Simulation summary

| crystal | space group | case | functional | remark | result |
|---|---|---|---|---|---|
| BaTiO3 perovskite with 2 Al on Ti sites and 1 oxygen vacancy per 8 f.u. | - | lowest-energy configuration found, relaxed to zero stress, space group P4mm | r2SCAN+rVV10 | not checked against measurements | ECN of Ti 5.4; maximum titanium offset with respect to its site in the ideal structure 0.17 angstrom; mean bond distance around Al 1.886 angstrom; minimum Al bond distance d_min 1.772 angstrom; ECN of Al 4.8; maximum aluminum offset with respect to its site in the ideal structure 0.32 angstrom |
| Nb | Im-3m | interstitial Cu | PBEsol on r2SCAN geometries | not checked against measurements | dissolution energy of Cu, referenced to bulk Cu 3.05 eV |
| underdense amorphous InGaZnO4 of density 4.75 g/cm³ | - | O atom (bonded to 1 In and 2 Ga; 3.36 Å from the defect) at interstitial H (charge +1; as a hydroxyl; nearest metals Ga at 2.4 Å, In at 2.7 Å, Ga at 3.3 Å, Zn at 3.5 Å and Ga at 3.7 Å) | DFT (r2SCAN) | not checked against measurements; a learned potential made the glass; without the cell's charged background, about 0.2 eV higher per unit of positive charge; with the core hole its sign may differ | initial-state O 1s binding energy relative to the average for oxygen in the defect-free film 0.93 eV; defect-induced initial-state shift in the O 1s binding energy of the same atom 0.82 eV |
| GeH(C2H4) + H⁺ + 2e⁻ channel in the electron ionization of gas-phase GeH2(C2H4) | - | - | B2GP-PLYP-D3(BJ)//ωB97X-D3(BJ) | not checked against measurements | thermochemical threshold at 0 K 16.40 eV |
| gas-phase dissociation Mo(allyl)(CO)2 → Mo(CO)2 + allyl | - | - | ωB97M-V//ωB97X-D3(BJ) | not checked against measurements; a ground state's spin is unsure | D_0 2.99 eV |
| Ag2Si2Sr | I4/mmm | (111) surface orientation, in-plane transport direction orthogonal to [1-10], no grain boundaries, purely diffuse surface scattering | r2SCAN + a Boltzmann size-effect model | not checked against measurements; its bulk resistivity comes from a calculation that missed its lab check | resistivity at 295 K for a film thickness of 5 nm 17.9 μΩ cm; resistivity at 295 K for a film thickness of 10 nm 13.2 μΩ cm; resistivity at 295 K for a film thickness of 20 nm 10.6 μΩ cm |
| gaseous PH(CF3) | - | name: hydrido(trifluoromethyl)phosphorus | ωB97M-V//ωB97X-D3(BJ) | - | change in cation energy upon geometry optimization from the neutral structure (cation rearranges) -1.99 eV; anion relaxation energy (E_relaxed − E_neutral geometry) -0.14 eV |
| the aqueous cleavage of the Si-O bond of SiF3-OSi(NH2)3 (a cluster model of silicon oxynitride) by water (helped by H3PO4) | - | 3 further explicit waters, etchant at 1 mol/L, associative path | r2SCAN-D4/SMD//B3LYP-D4 | this method missed its lab check | relative Gibbs energy of the pre-reactive complex (25 °C, separated reactants as zero) -1.6 kJ/mol; relative Gibbs energy of intermediate 1 (adduct, 25 °C, separated reactants = 0) -19.3 kJ/mol; Gibbs free energy of TS2 (Si–O bond formation) relative to the separated reactants at 25 °C -3.3 kJ/mol; relative Gibbs energy of the adduct INT2 (25 °C, separated reactants as zero) -33.1 kJ/mol; ΔG(separated reactants → adduct IM3) at 25 °C -34.1 kJ/mol; free energy ΔG of the fourth reaction intermediate referenced to infinitely separated reactants (adduct, 25 °C) -14.4 kJ/mol |
| Cu at the Σ13 (31-40)[0001] symmetric tilt grain boundary in hcp Ru | - | one solute atom per 0.83 nm² | RPBE | only its sign in r2SCAN was checked against measurements; the host has moments that may be an artifact | Rice-Wang strengthening energy per solute atom (positive = strengthening, negative = embrittling), solute left at its as-cleaved site -0.65 eV |
| formation of CO* and an adsorbed hydrogen atom from HCO* on silicon-terminated C49-type TiSi2(021) (Miller indices for a < c < b) | - | - | harmonic transition-state theory on optB88-vdW//rev-vdW-DF2 | the same calculation in rev-vdW-DF2 missed its lab check on barriers | decadic logarithm of the forward rate coefficient in s⁻¹ at 200 °C 4.1; decadic logarithm of the forward rate coefficient in s⁻¹ at 300 °C 5.6; decadic logarithm of the forward rate coefficient in s⁻¹ at 400 °C 6.7; lg(k_rev/s⁻¹) at 300 °C, site-normalised, unit coverages 3.6 |
| SiH3(NMe2) adsorbed on α-quartz SiO2(0001) with 9.7 geminal silanols per nm² | - | undissociated, 0.70 molecules/nm² | ωB97M-V//r2SCAN+rVV10 | the same calculation in r2SCAN+rVV10 missed its lab check | adsorption energy, negative when adsorption is favourable -0.53 eV |
| a 4-atom Co cluster on Rh(111) | - | unreacted with the surface | r2SCAN+rVV10 | this method missed its lab check; the slab's magnetism may be an artefact | energy of the heaped or upright form less the flat-lying form 1.07 eV |
| surface reaction MoOCl4_ads → MoOCl3_ads + Cl_ads on Mo(321) with 10.8 × 10¹⁴ cm⁻² of preadsorbed H | - | supercell area of 1.11 nm² | RPBE//rev-vdW-DF2 | it may split as it lands; the top lies below the separated reactants or products | activation energy (Ea) relative to the adsorbed reactant state -0.07 eV |
| an isolated pair of neutral Mg and K atoms | - | lowest electronic state found, positive if the K end is positive | scalar-relativistic r2SCAN | - | dipole at 0.125 Å internuclear separation -1.85 D; dipole at 0.15 Å internuclear separation -2.48 D; dipole at 0.2 Å internuclear separation -2.08 D; dipole at 0.25 Å internuclear separation 2.74 D; dipole at 0.3 Å internuclear separation 0.88 D; dipole at 0.35 Å internuclear separation -0.45 D |
| perovskite CaTiO3 with 1 Zr for Ti in 8 formula units | - | stress-free, space group P1, pseudocubic axes a ≤ b ≤ c | DFT-PBEsol | not checked against measurements; the cell is polar, so this may be a frozen ferroelectric's response; includes local shifts around the defects | formal-charge ionic polarization 8.9 μC/cm² |
| a-HfO2/a-InGaZnO4 interface with a nearby oxygen vacancy | - | within non-crystalline HfO2, 5.7 Å from interface no. 1 | hybrid DFT (HSE06) | one site in one model; shallow levels aren't counted; a lower structure may be missing | most stable charge state over the full EF range of the a-InGaZnO4 bandgap 2 e |